Calculated properties

Formula, Case, Method, Remark, Result
"4H-SiC(0001), with one H on each top Si atom", "reaction Si-H* + BuSH → Si-SBu* + H2 (BuSH = butanethiol), 0.98 nm² cell", r²SCAN+rVV10, on the hexagonally stacked one of this polytype's two terraces, product-state length of the newly formed S–Si bond 2.15 Å
2×1 reconstruction of the clean Si(001) surface, "reaction H2S(g) → SH* + H* (dissociative adsorption) at the two atoms of one dimer (bare Si and bare Si), 2.36 nm² surface cell", r²SCAN+rVV10, -, bond distance of the new S-Si bond in the product state 2.15 Å; bond distance of the new H-Si bond in the product state 1.49 Å